Computed values

optB88-vdW//rev-vdW-DF2 predicts that WOCl$_{3}$* dissociation to WOCl$_{2}$* + Cl* at the (110) surface of tungsten (remark: the same calculation in rev-vdW-DF2 missed its lab check; further bonds break past the saddle) has an activation barrier from the adsorbed reactant of 0.27 eV. r2SCAN+rVV10//rev-vdW-DF2 gives the surface reaction CH$_{3}$C(CH$_{2}$)CH$_{3}$(ads) → CH$_{3}$C(CH$_{2}$)CH$_{2}$(ads) + H(ads) on the Mo/N-terminated (001) plane of β-Mo$_{2}$N (remark: the same calculation in rev-vdW-DF2 missed its lab check) an activation barrier from the adsorbed reactant of 0.46 eV and an energy of the transition state relative to the gas-phase reactant of -1.23 eV. rev-vdW-DF2 gives the reaction HCOOH* → HCOO* + H* on Mo(110) precovered with 5.3 Br per nm² (1.12 nm² cell) (remark: this method missed its lab check on clean surfaces' barriers; the layer rearranges into a higher form than its reference, and a lower one may exist) an activation barrier from the adsorbed reactant of 0.47 eV, a reverse activation barrier from the separately adsorbed products of 1.55 eV and an energy of the transition state less that on the clean surface, both relative to the gas of 0.52 eV. r2SCAN+rVV10//rev-vdW-DF2 predicts that surface decomposition of CHNH* to CNH* + H* on the Al termination of Al$_{3}$Ta(110) (remark: the same calculation in rev-vdW-DF2 missed its lab check) has an activation barrier from the adsorbed reactant of 1.58 eV. optB88-vdW//rev-vdW-DF2 predicts that the reaction CCHCHCHC* → CHCHC* + CHC* on Si-terminated NiSi2(111) (remark: the same calculation in rev-vdW-DF2 missed its lab check; the surface itself rearranges) has an activation barrier from the adsorbed reactant of 1.27 eV. optB88-vdW//rev-vdW-DF2 predicts that decomposition of adsorbed CH$_{3}$C to adsorbed CH$_{3}$ and adsorbed atomic carbon on the Rh(211) surface (remark: the same calculation in rev-vdW-DF2 missed its lab check) has an activation barrier from the adsorbed reactant of 1.36 eV. r2SCAN+rVV10//rev-vdW-DF2 gives the reaction Ni(Cp)* → Ni(cyclo[CCHCHCHCH])* + H* on Ni(111) (remark: the same calculation in rev-vdW-DF2 missed its lab check; the barrier may be too low, as DFT didn't follow the whole path) an activation barrier from the adsorbed reactant of 0.69 eV. rev-vdW-DF2 gives the reaction Ru(dmpd)2* → Ru(CH3C(CH)CHC(CH2)CH3)(dmpd)* + H* on Ru(0001) precovered with 7.5 NH per nm² (1.59 nm² cell, dmpd: 2,4-dimethylpentadienyl) (remark: this method missed its lab check on clean surfaces' barriers; the barrier may be too high, as the path starts above the reactants' lowest state) an activation barrier from the adsorbed reactant of 0.58 eV and an energy of the transition state relative to the gas-phase reactant of 0.32 eV. RPBE//rev-vdW-DF2 predicts that the reaction AlH3(N(CH3)3)* → AlH2(N(CH3)3)* + H* on Al-terminated RuAl(100) precovered with 2.5 acac per nm² (1.61 nm² cell, acac: acetylacetonate) (remark: the reactant is unbound in this method, so this means little) has an activation barrier from the adsorbed reactant of 0.86 eV. optB88-vdW//rev-vdW-DF2 predicts that the reaction Cu(dmap)* → Cu(CH3N(CH3)CH2C(CH3)O)* + H* on Al-terminated θ-CuAl2(001) (dmap: 1-dimethylamino-2-propoxide) (remark: the same calculation in rev-vdW-DF2 missed its lab check; the barrier may be too low, as DFT didn't follow the whole path) has an activation barrier from the adsorbed reactant of 1.66 eV. optB88-vdW//rev-vdW-DF2 predicts that *SiFI2 → *SiI2 + *F on t-MoSi2(112) (tetragonal phase, Si-terminated) (remark: the same calculation in rev-vdW-DF2 missed its lab check; only an estimate, as no saddle converged) has an activation barrier from the adsorbed reactant of 0.47 eV. RPBE//rev-vdW-DF2 predicts that the reaction PF2* → PF* + F* on Si-terminated CoSi2(111) has an activation barrier from the adsorbed reactant of 0.62 eV. optB88-vdW//rev-vdW-DF2 predicts that the elementary step Al(Me-AMD)I* → AlI* + Me-AMD* over the Al–Ir-terminated (110) surface of IrAl (Me-amd: N,N'-dimethylacetamidinate) (remark: the same calculation in rev-vdW-DF2 missed its lab check; DFT didn't follow the whole path; the top lies below the separated reactants or products) has an activation barrier from the adsorbed reactant of 0.47 eV. RPBE//rev-vdW-DF2 gives surface decomposition of SiClF$_{3}$* to SiF$_{3}$* + Cl* on the Si termination of Mo$_{5}$Si$_{3}$(110) (remark: the reactant is unbound in this method, so this means little) an activation barrier from the adsorbed reactant of 0.81 eV. rev-vdW-DF2 gives SiCl$_{2}$CH$_{3}$* → CH$_{3}$* + SiCl$_{2}$* on Co/Si-terminated CoSi(100) (remark: this method missed its lab check) an activation barrier from the adsorbed reactant of 0.93 eV. RPBE//rev-vdW-DF2 gives cyclo[C(CH$_{2}$CH$_{3}$)(SiI)CHCHCHCH]* → cyclo[C(CH$_{2}$CH$_{3}$)(Si)CHCHCHCH]* + I* on Ru/Si-terminated CsCl-type RuSi(110) (remark: close to its periodic image, so may depend on the cell's size; DFT didn't follow the whole path) an activation barrier from the adsorbed reactant of 0.49 eV. r2SCAN+rVV10//rev-vdW-DF2 predicts that the loss of one H atom from adsorbed C$_{2}$H$_{5}$ to the N/Ti-terminated TiN(100) surface, leaving CH$_{3}$CH* and H* (remark: the same calculation in rev-vdW-DF2 missed its lab check) has an activation barrier from the adsorbed reactant of 2.10 eV. RPBE//rev-vdW-DF2 gives transfer of the cyclic C(CHCH$_{3}$)CHCHCHCH ligand from adsorbed Ir(cyclo[C(CHCH$_{3}$)CHCHCHCH])(CO)$_{2}$ to the Ir(111) surface, giving Ir(CO)$_{2}$* and cyclo[C(CHCH$_{3}$)CHCHCHCH]* an activation barrier from the adsorbed reactant of 0.69 eV. optB88-vdW//rev-vdW-DF2 predicts that SiFI(ads) → SiF(ads) + I(ads) on Si-terminated PtSi(011) (axes b < a < c) (remark: the same calculation in rev-vdW-DF2 missed its lab check) has an activation barrier from the adsorbed reactant of 0.10 eV. rev-vdW-DF2 gives the breakup of surface-bound CH$_{3}$CHNCH$_{3}$ into an adsorbed CH$_{3}$CNCH$_{3}$ fragment and one hydrogen adatom on the scandium/silicon-terminated (010) face of ScSi (c the shortest axis, b the longest) (remark: this method missed its lab check; the program warned about an electronic state) an activation barrier from the adsorbed reactant of 0.64 eV and an energy of the transition state relative to the gas-phase reactant of -0.92 eV. RPBE//rev-vdW-DF2 gives the carbon-depositing step CCHCHCHC* → CHCHCHC* + C* on silicon-terminated Mo$_{3}$Si(110) (remark: the barrier may be too low, as DFT didn't follow the whole path) an activation barrier from the adsorbed reactant of 1.49 eV. optB88-vdW//rev-vdW-DF2 predicts that the reaction Al(N(CH3)2)2Cl* → Al(N(CH3)2)Cl* + N(CH3)2* on Al/Ni-terminated NiAl(110) (remark: the same calculation in rev-vdW-DF2 missed its lab check; close to its periodic image, so may depend on the cell's size) has an activation barrier from the adsorbed reactant of 0.81 eV and an energy of the transition state relative to the gas-phase reactant of -1.97 eV. RPBE//rev-vdW-DF2 gives the loss of one I atom from adsorbed AlI$_{3}$ to the Al/Co-terminated CoAl(110) surface, leaving AlI$_{2}$* and I* (remark: an adsorbate has partly split; it probably has a faster way to split) an activation barrier from the adsorbed reactant of 0.11 eV. RPBE//rev-vdW-DF2 gives the reaction cyclo[CH(SiH2)CHCHCHCH]* → cyclo[CH(SiH)CHCHCHCH]* + H* on Si-terminated ZrSi2(021) (axes c < a < b) an activation barrier from the adsorbed reactant of 0.56 eV.